formula  symmetry  theory  net magnetization [μB/atom]
V-Fe-Sn compound V6FeSn  No. 200  r²SCAN  0.00